DFT results

[hybrid DFT (HSE06)] tetragonal nickel aluminum oxide NiAl2O4 (#141), point defect In_Al, 1-in-8 replacement: total spin magnetic moment of the cell = 8 μB, largest local spin magnetic moment μ_spin = 1.728 μB
[TASK] Pd5Au2Te (I4/mmm), (100) surface, 10.2 Å film: workfunction = 4.43 eV
[hybrid DFT (HSE06)] monoclinic intermetallic Ru3CuAl6 (#5): mean density of states in a window of roughly ±0.4 eV centred on EF = 0.256 states/eV per atom
[DFT (r2SCAN)] monoclinic intermetallic Ca2In2Bi3 (#12): ΔHf = -0.51 eV atom⁻¹
[DFT-PBEsol] Cr5WOs2S8 (P1): cell volume per atom = 13.7 Å^3/atom
[DFT (r2SCAN)] tetragonal intermetallic MgLa2Cu3Zn4 (#115), neutral point defect V_Zn (site 2 of 3), 40-atom supercell: average outward displacement of the defect's nearest neighbors = -0.046 Å, largest host-atom relaxation distance = 0.093 Å
[rVV10] monoclinic ordered HfSSe0.6Te0.4 (#8), 2D sheet, 1L: ΔHf = -1.28 eV atom⁻¹
[PET-OMat-S (machine-learned potential)] CdZn3STe3 (Pm), I substituting for Te (site 3 of 6), 1 in 12: energy of substitution = 0.37 eV